Computed values

[GGA-PBEsol] BaGe₂O₃ (#74): theoretical minimum direct band gap = 1.335 eV